DFT results

Task: estimate the r2SCAN+rVV10 result for amorphous 23.5In<sub>2</sub>O<sub>3</sub>–44.4SnO<sub>2</sub>–32.1ZnO (mol%) (remark: a learned potential made the glass; this method failed its lab check; its conductivities tend to be low).
Answer: Allen-Feldman thermal conductivity (100 K) 0.442 W/(m K), Allen-Feldman thermal conductivity (150 K) 0.582 W/(m K), Allen-Feldman thermal conductivity (200 K) 0.679 W/(m K), Allen-Feldman thermal conductivity (250 K) 0.745 W/(m K), Allen-Feldman thermal conductivity (400 K) 0.848 W/(m K) and Allen-Feldman thermal conductivity (500 K) 0.878 W/(m K)

Task: estimate the r2SCAN with HSE06's shift result for amorphous Zr<sub>0.39</sub>Hf<sub>0.37</sub>La<sub>0.24</sub>O<sub>1.166</sub>N<sub>0.476</sub> (remark: a learned potential made the glass).
Answer: calculated Tauc gap 3.482 eV and refractive index at 633 nm 2.357